PBE predicts that TmCo2InSn (P4/nmm) has a formation energy of -0.15 eV per atom.

PET-OMat-S (machine-learned potential) predicts that SrCa5Se6 (C2/m) has a formation energy of -2.02 eV per atom.

MS0 predicts that MnOsSe2 (P-4m2) (remark: doubtful: it includes the strain energy of another functional's geometry) has a formation energy of -0.05 eV per atom.

r2SCAN+D3(BJ) gives W3VS6Te2 (Imm2) a formation energy of -0.77 eV per atom.

PBEsol predicts that SnMg7S6Se2 (P3m1) has a formation energy of -1.19 eV per atom.

PBEsol predicts that Na2Zn2AsP (P-4m2) has a formation energy of -0.23 eV per atom.

MACE-MPA-0+D3(BJ) (machine-learned potential) gives K2SrCd2Te4 (C2/m) a formation energy of -0.94 eV per atom.

PBEsol gives RbHg4Bi3 (P4/mmm) a formation energy of -0.09 eV per atom.

rSCAN gives NbMo3 (P21/m) (remark: doubtful: it includes the strain energy of another functional's geometry) a formation energy of 0.27 eV per atom.

r2SCAN+D3(BJ) gives HRhS2 (Pmn21) a formation energy of -0.49 eV per atom.

rev-vdW-DF2 predicts that Hf3Ti2Se7Te3 (P3m1) has a formation energy of -1.10 eV per atom.

r2SCAN predicts that NbNi7 (Fm-3m) (remark: doubtful) has a formation energy of -0.05 eV per atom.